Crystal; Case; Method; Remark; Electronic energy of the product complex relative to the separated reactants [kJ/mol]
cleavage of the Si–N bond of the silicon nitride cluster model Si(NH2)2(OH)-NHSiH3 by H2SO4 in aqueous solution; 3 additional explicit water molecules, 1 M preassociated etchant, associative pathway; ωB97M-V/SMD//B3LYP-D4; this method missed its lab check; -188.9
aqueous cleavage of the Sn-O bond of Sn(OH)3-OGa(OH)2(H2O) (a cluster model of an oxide of In, Ga, Zn or Sn, such as IGZO or ITO) by oxalic acid; extra explicit waters: 3, etchant: 1 M, path: new group binds to the metal first; ωB97M-V/SMD//B3LYP-D4; "this method missed its lab check; includes the metal's uptake of water; the metal may hold too few waters; forms with a further bridge, which can be much lower, were left out"; -168.4
reaction of the HF2⁻ anion with Si(OH)3–GeH3 (model compound for SiGe) that cleaves the Si–Ge linkage in water; associative pathway, 3 additional explicit waters, etchant concentration 1 mol/L; ωB97M-V/SMD//B3LYP-D4; this method missed its lab check; -157.4
aqueous Si-O scission with H3PO4 as the etching species (Si(OSiH3)(OH)2-OSiH3 cluster for SiO2); associative pathway, 3 additional explicit waters, etchant concentration 1 mol/L; ωB97M-V/SMD//B3LYP-D4; this method missed its lab check; -45.0
the aqueous cleavage of the B-O bond of B(OH)2-OPO(OH)2 (a cluster model of borophosphosilicate glass) by water (helped by H3PO4); 3 further explicit waters, etchant at 1 mol/L, associative path; ωB97M-V/SMD//B3LYP-D4; this method missed its lab check; -85.4
Ge–H bond cleavage by F⁻ in the germanium cluster model Ge(GeH3)2F–H in aqueous solution; associative pathway, 3 additional explicit waters, etchant concentration 1 mol/L; ωB97M-V/SMD//B3LYP-D4; "this method missed its lab check; a structure keeps a stray imaginary mode"; -42.5
hydrolysis of Si(CH3)2(NH2)–NHSiH3 (a cluster mimicking SiCN) at the Si–N bond promoted by H3PO4(aq); associative pathway, 3 additional explicit waters, etchant concentration 1 mol/L; ωB97M-V/SMD//B3LYP-D4; this method missed its lab check; -108.0
Si–Ge bond oxidation in SiH(OH)2-GeH3 (SiGe cluster model) by aqueous H2O2; with 3 extra water molecules treated explicitly, 1 mol L⁻¹ etchant, oxidation via a multistep mechanism; ωB97M-V/SMD//B3LYP-D4; this method missed its lab check; -523.6
aqueous Ta-O scission with HF as the etching species (TaO(OH)2-OTaO(OH)2 cluster for Ta2O5); extra explicit waters: 3, etchant: 1 M, path: new group binds to the metal first; ωB97M-V/SMD//B3LYP-D4; "this method missed its lab check; includes the metal's uptake of water; the metal may hold too few waters; forms with a further bridge, which can be much lower, were left out"; -148.5
H3PO4-aided Si-O hydrolysis step in aqueous etching of Zr silicate (cluster model Si(OH)3-OZr(OH)3); associative pathway, 3 additional explicit waters, etchant concentration 1 mol/L; ωB97M-V/SMD//B3LYP-D4; "this method missed its lab check; includes the metal's uptake of water; the metal may hold too few waters; forms with a further bridge, which can be much lower, were left out"; -157.3
the aqueous cleavage of the Si-O bond of Si(OSiH3)(CH3)2-OSiH3 (a cluster model of a low-k organosilicate) by water; 3 further explicit waters, in pure water, associative path; ωB97M-V/SMD//B3LYP-D4; this method missed its lab check; -19.7
OH⁻-mediated Si–Si scission of SiH3-SiH3 (a cluster representing silicon) in aqueous medium; associative pathway, 3 additional explicit waters, etchant concentration 1 mol/L; ωB97M-V/SMD//B3LYP-D4; this method missed its lab check; -128.4
the aqueous cleavage of the Ge-O bond of Ge(OH)3-OSiH3 (a cluster model of SiGe's oxide) by acid hydrolysis with H3O⁺; 3 further explicit waters, etchant at 1 mol/L, associative path; ωB97M-V/SMD//B3LYP-D4; "this method missed its lab check; probably too high, as the hydronium must stay beside the bond"; -28.9
Si–O bond cleavage in SiF3-OB(OH)2 (a borosilicate glass cluster model) by OH⁻ in aqueous solution; associative pathway, 3 additional explicit waters, etchant concentration 1 mol/L; ωB97M-V/SMD//B3LYP-D4; this method missed its lab check; -166.0
aqueous cleavage of the Si-O bond of Si(OH)-O at a corner of the prism Si6O9, on the edge between its two triangles, whose other corners bear H (a cluster model of SiO2) by water (helped by H3PO4); associative pathway, 3 additional explicit waters, etchant concentration 1 mol/L; ωB97M-V/SMD//B3LYP-D4; this method missed its lab check; -26.5
the aqueous oxidation of the Si-Ge bond of Si(GeH3)2(OH)-GeH3 (a cluster model of SiGe) by H2O2; 3 further explicit waters, etchant at 1 mol/L, multistep oxidation; ωB97M-V/SMD//B3LYP-D4; this method missed its lab check; -493.6
aqueous cleavage of the Si-F bond of Si(OSiH3)(OH)2-F (a cluster model of fluorinated SiO2) by water; 3 additional explicit water molecules, pure water, associative mechanism; ωB97M-V/SMD//B3LYP-D4; this method missed its lab check; -16.7
Si-Si bond cleavage in Si(SiH3)2(OH)-SiH3 (a cluster model of silicon) by H2F3⁻ in aqueous solution; associative pathway, 3 additional explicit waters, etchant concentration 1 mol/L; ωB97M-V/SMD//B3LYP-D4; this method missed its lab check; -130.9
In-O bond breaking by H2O2(aq), without O-O scission, in In2O3 modeled as an In(OH)F(H2O)-OIn(OH)2(H2O) cluster; extra explicit waters: 3, etchant: 1 M, path: new group binds to the metal first; ωB97M-V/SMD//B3LYP-D4; "this method missed its lab check; includes the metal's uptake of water; the metal may hold too few waters; forms with a further bridge, which can be much lower, were left out"; -91.3
Ge-O bond breaking by H2O2(aq), without O-O scission, in GeO2 modeled as a Ge(OH)3-OGe(OH)3 cluster; associative pathway, 3 additional explicit waters, etchant concentration 1 mol/L; ωB97M-V/SMD//B3LYP-D4; this method missed its lab check; -38.2
aqueous cleavage of the Si-O bond of Si(OH)3-OSi(OH)3 (a cluster model of SiO2) by water (helped by acetic acid); associative pathway, 3 additional explicit waters, etchant concentration 1 mol/L; ωB97M-V/SMD//B3LYP-D4; this method missed its lab check; -47.0
the aqueous cleavage of the Si-Si bond of SiH-Si across the dimer of a nine-atom cage cut from Si(100) and capped with H (a cluster model of silicon) by OH⁻; 3 further explicit waters, etchant at 1 mol/L, associative path; ωB97M-V/SMD//B3LYP-D4; this method missed its lab check; -120.0
aqueous cleavage of the Si-Si bond of Si(SiH3)(CH3)(OH)-SiH3 (a cluster model of silicon with carbon) by F⁻; associative pathway, 3 additional explicit waters, etchant concentration 1 mol/L; ωB97M-V/SMD//B3LYP-D4; this method missed its lab check; -124.9
aqueous cleavage of the Si-N bond of Si(NH2)2-NH in the ring Si(NH2)2NH(SiH2NH)2 (a cluster model of silicon nitride) by water; 3 additional explicit water molecules, pure water, associative mechanism; ωB97M-V/SMD//B3LYP-D4; this method missed its lab check; -108.3